Computed values

Compound; Case; Theory; Remark; Bader charge of the reacting O atom at the transition state [e]; Bader charge of the reacting Ru atom at the transition state [e]; Bader charge of the reacting C atom at the transition state [e]
non-crystalline SiO2 with 4.1 surface OH groups per square nanometer; "reaction [C5H13O2Si]* + Ru(chd)(CO)3 → [C5H13O2Si]Ru(chd)(CO)2* + CO (Ru(chd)(CO)3 = tricarbonyl(1,3-cyclohexadiene)ruthenium) at a full inhibitor layer of trimethoxy(propyl)silane (bound by Si(nPr)(OMe)3 + H* → SiC5H13O2* + CH4O; 2.8 per nm²), A = 1.45 nm² per cell"; r²SCAN+rVV10; "an unconfirmed saddle; one patch of a glass that a learned potential made; the slab has a lower form"; -1.42; 0.79; 1.16
non-crystalline Al2O3 with 7.2 surface OH groups per square nanometer; "reaction Ru(tmm)(CO)3 → Ru(tmm)(CO)2* + CO (Ru(tmm)(CO)3 = tricarbonyl(trimethylenemethane)ruthenium) at a full inhibitor layer of (dimethylamino)trimethylsilane (bound by SiMe3(NMe2) + H* → SiC3H9* + C2H7N; 2.7 per nm²), less one molecule per cell,, A = 1.11 nm² per cell"; r²SCAN+rVV10; "one patch of a glass that a learned potential made; the slab has a lower form"; -1.37; 0.87; 1.18